Simulation summary

crystal  space group  functional  lowest optical-branch frequency at the BZ center (negative for an imaginary mode) [cm^-1]
Sb$_3$Se$_2$  R$\bar{3}$m  SevenNet-l3i5 (machine-learned potential)  -33.78